First-principles data

At the EAM (force field) level, the Cu-Ag compound CuAg3 in P63/mmc, #194 shows a mixing enthalpy (reference states: Ag and Cu, both in space group P63/mmc) of 83.51 meV atom⁻¹.